Computed values

According to DFT-r2SCAN, Pb3As2O8 [R-3m] has a me* (DOS) of 2.2 m0, a NC (300 K) of 8e+19 per cm³, an energy separation to the next conduction band of 0.81 eV, an effective hole mass of 1.9 m0, a hole density-of-states effective mass of 9.3 m0 and an effective valence band density of states (300 K) of 7.1e+20 per cm³. At the r²SCAN+U level, TcCoAcO6 [P312] shows a me* (DOS) of 14 m0, a NC (300 K) of 1.3e+21 per cm³, an energy offset of the next same-spin conduction band of 0.00 eV, an effective hole mass of 10 m0, a hole density-of-states effective mass of 10 m0 and an effective valence band density of states (300 K) of 8.4e+20 per cm³. At the DFT-r2SCAN level, K2PbSe2O8 [R-3m] shows a me* (DOS) of 0.72 m0, a NC (300 K) of 1.5e+19 per cm³, an energy separation to the next conduction band of 0.69 eV, an effective hole mass of 2.9 m0, a hole density-of-states effective mass of 9.0 m0 and an effective valence band density of states (300 K) of 6.8e+20 per cm³. At the DFT-r2SCAN level, BaSbO2Cl [Cmcm] shows a me* (DOS) of 1.6 m0, a NC (300 K) of 5.1e+19 per cm³, an energy separation to the next conduction band of 0.89 eV, an effective hole mass of 3.2 m0, a hole density-of-states effective mass of 6.0 m0 and an effective valence band density of states (300 K) of 3.7e+20 per cm³. According to r²SCAN+rVV10, CrAgO4 [P21/c] has a me* (DOS) of 3.4 m0, a NC (300 K) of 1.6e+20 per cm³, an energy offset of the next same-spin conduction band of 0.16 eV, an effective hole mass of 5.6 m0, a hole density-of-states effective mass of 7.8 m0 and an effective valence band density of states (300 K) of 5.5e+20 per cm³. At the r²SCAN+U level, CrZnNaCl6 [P-31c] shows a me* (DOS) of 15 m0, a NC (300 K) of 1.5e+21 per cm³, an energy offset of the next same-spin conduction band of 0.00 eV, an effective hole mass of 5.6 m0, a hole density-of-states effective mass of 5.2 m0 and an effective valence band density of states (300 K) of 3e+20 per cm³. At the r²SCAN+rVV10 level, ZrBaSe3 [Pm-3m] shows a me* (DOS) of 0.97 m0, a NC (300 K) of 2.4e+19 per cm³, an energy separation to the next conduction band of 0.00 eV, an effective hole mass of 0.78 m0, a hole density-of-states effective mass of 2.2 m0 and an effective valence band density of states (300 K) of 8e+19 per cm³. At the r²SCAN+U+rVV10 level, MnPbH2Cl8 [C2/m] shows a me* (DOS) of 17 m0, a NC (300 K) of 1.7e+21 per cm³, an energy offset of the next same-spin conduction band of 0.27 eV, an effective hole mass of 1.9 m0, a hole density-of-states effective mass of 7.3 m0 and an effective valence band density of states (300 K) of 5e+20 per cm³. According to DFT-r2SCAN, RbNpNbO6 [Imma] has a me* (DOS) of 1.8 m0, a NC (300 K) of 6.2e+19 per cm³, an energy offset of the next same-spin conduction band of 0.02 eV, a hole density-of-states effective mass of 39 m0, an effective valence band density of states (300 K) of 6e+21 per cm³ and a spacing between the uppermost valence band and the next one of like spin of 0.00 eV. At the DFT-r2SCAN level, SnTiCs2O4 [Pmmn] shows a me* (DOS) of 1.9 m0, a NC (300 K) of 6.3e+19 per cm³, an energy separation to the next conduction band of 0.30 eV, an effective hole mass of 3.1 m0, a hole density-of-states effective mass of 8.0 m0 and an effective valence band density of states (300 K) of 5.7e+20 per cm³. According to r²SCAN+rVV10, Rb3Sr2NpTe6 [C2/m] has a me* (DOS) of 3.4 m0, a NC (300 K) of 1.6e+20 per cm³, an energy offset of the next same-spin conduction band of 0.03 eV, an effective hole mass of 3.7 m0, a hole density-of-states effective mass of 7.1 m0 and an effective valence band density of states (300 K) of 4.8e+20 per cm³. According to DFT-r2SCAN, Pd2AgF5 [C2/m] has a me* (DOS) of 13 m0, a NC (300 K) of 1.2e+21 per cm³, an energy offset of the next same-spin conduction band of 0.07 eV, an effective hole mass of 1.3 m0, a hole density-of-states effective mass of 6.0 m0 and an effective valence band density of states (300 K) of 3.7e+20 per cm³. According to r²SCAN+rVV10, Tl2YGaCl6 [R-3] has a me* (DOS) of 0.80 m0, a NC (300 K) of 1.8e+19 per cm³, an energy separation to the next conduction band of 1.05 eV, an effective hole mass of 1.7 m0, a hole density-of-states effective mass of 3.9 m0 and an effective valence band density of states (300 K) of 1.9e+20 per cm³. According to r²SCAN+rVV10, C11H11N3O3 [P21] has a me* (DOS) of 25 m0, a NC (300 K) of 3.2e+21 per cm³, an energy separation to the next conduction band of 0.00 eV, an effective hole mass of 22 m0, a hole density-of-states effective mass of 15 m0 and an effective valence band density of states (300 K) of 1.4e+21 per cm³. According to r²SCAN+rVV10, InCsTe2 [C2/c] has a me* (DOS) of 0.26 m0, a NC (300 K) of 3.3e+18 per cm³, an energy separation to the next conduction band of 0.10 eV, an effective hole mass of 1.0 m0, a hole density-of-states effective mass of 3.7 m0 and an effective valence band density of states (300 K) of 1.8e+20 per cm³. According to DFT-r2SCAN, IrLi3F7 [Cm] has a me* (DOS) of 18 m0, a NC (300 K) of 2e+21 per cm³, an energy offset of the next same-spin conduction band of 2.85 eV, an energy separation to the opposite-spin conduction band minimum of 2.67 eV, an effective hole mass of 24 m0 and a hole density-of-states effective mass of 9.9 m0. At the r²SCAN+rVV10 level, MgTe [Pm-3n] shows a me* (DOS) of 0.27 m0, a NC (300 K) of 3.5e+18 per cm³, an energy separation to the next conduction band of 0.48 eV, an effective hole mass of 0.53 m0, a hole density-of-states effective mass of 5.5 m0 and an effective valence band density of states (300 K) of 3.2e+20 per cm³. At the DFT-r2SCAN level, IrGaSe3 [Pnma] shows a me* (DOS) of 1.8 m0, a NC (300 K) of 6.2e+19 per cm³, an energy separation to the next conduction band of 0.00 eV, an effective hole mass of 1.0 m0, a hole density-of-states effective mass of 1.5 m0 and an effective valence band density of states (300 K) of 4.8e+19 per cm³. According to r²SCAN+rVV10, Ga2PtBr8 [C2/m] has a me* (DOS) of 9.6 m0, a NC (300 K) of 7.4e+20 per cm³, an energy separation to the next conduction band of 1.21 eV, an effective hole mass of 6.6 m0, a hole density-of-states effective mass of 10 m0 and an effective valence band density of states (300 K) of 8.2e+20 per cm³. At the r²SCAN+rVV10 level, CHN5O2 [P21] shows a me* (DOS) of 5.3 m0, a NC (300 K) of 3e+20 per cm³, an energy separation to the next conduction band of 0.02 eV, an effective hole mass of 41 m0, a hole density-of-states effective mass of 28 m0 and an effective valence band density of states (300 K) of 3.6e+21 per cm³. At the DFT-r2SCAN level, PaLi4Se4 [C2/m] shows a me* (DOS) of 12 m0, a NC (300 K) of 1.1e+21 per cm³, an energy offset of the next same-spin conduction band of 0.15 eV, a hole density-of-states effective mass of 24 m0, an effective valence band density of states (300 K) of 3e+21 per cm³ and a spacing between the uppermost valence band and the next one of like spin of 1.67 eV. According to DFT-r2SCAN, CrAlPdO6 [P42nm] has a me* (DOS) of 1.5 m0, a NC (300 K) of 4.7e+19 per cm³, an energy offset of the next same-spin conduction band of 0.82 eV, an effective hole mass of 1.0 m0, a hole density-of-states effective mass of 2.6 m0 and an effective valence band density of states (300 K) of 1.1e+20 per cm³. At the r²SCAN+rVV10 level, Cd2Fr2Te3 [C2/m] shows a me* (DOS) of 0.92 m0, a NC (300 K) of 2.2e+19 per cm³, an energy separation to the next conduction band of 0.67 eV, an effective hole mass of 1.1 m0, a hole density-of-states effective mass of 2.7 m0 and an effective valence band density of states (300 K) of 1.1e+20 per cm³. According to r²SCAN+rVV10, Cs3TbY2S6 [C2/m] has a me* (DOS) of 1.2 m0, a NC (300 K) of 3.2e+19 per cm³, an energy separation to the next conduction band of 0.57 eV, an effective hole mass of 1.0 m0, a hole density-of-states effective mass of 1.9 m0 and an effective valence band density of states (300 K) of 6.8e+19 per cm³.